1. Ni₅Si₃ [I4cm]: r²SCAN calculated E_gap 0.0 eV
2. CaCd₃I₈ [R3̄m]: r2SCAN+rVV10 Vzz(Ca) 0.095 ×10²¹ V/m², EFG asymmetry parameter η at the Ca site 0.00, magnitude of CQ(Ca) 0.094 MHz, highest NQR transition frequency for Ca 0.020 MHz, Vzz(Cd) -0.63 ×10²¹ V/m², EFG asymmetry parameter η at the Cd site 0.04